DFT results

Q: What does r²SCAN+rVV10 give for TiPO4Cl in P4/nmm?
A: The volume is 14.4 Å³ per atom.

Task: estimate the r²SCAN+rVV10 result for MnPbI4 in R-3m.
Answer: volume 37.6 Å³ per atom